crystal & symmetry & case & method & theoretical maximum bandgap in the neighbourhood of the Fermi energy [eV] & theoretical energy separation between the highest filled and lowest empty states [eV] \\
\hline
Sc$_2$In$_2$GaN$_5$ & R3m & v$_\text{N}$ (q = 0) defect (site 2 of 5), 30 atoms per supercell & LDA & 1.300 & 0.000 \\